## LiInCl4 in C2/m
r²SCAN+rVV10 results
layer electron affinity: 4.20 eV
layer thickness between outermost nuclei: 2.93 Å
layer strain when freed: 0.0 %
layer spacing in the crystal: 5.84 Å
shortest contact between layers: 3.65 Å